Calculated properties

## (101)-oriented α-cristobalite SiO$_2$ with 4.9 single surface silanol groups per square nanometer, etch step (*O)3SiCl + HF(g) → (*O)2SiClF + *OH (HF breaking the Si-O back bond), 1.63 nm² slab model
HSE06-D3(BJ)//r²SCAN+rVV10 with a ωB97M-V cluster correction results
remark: r2SCAN+rVV10 missed its lab check on barriers
energy barrier from the adsorbed reactants to the transition state: 1.65 eV
transition state energy E$_{TS}$ referenced to the free reactants: 1.05 eV
energy barrier for the reverse reaction: 0.38 eV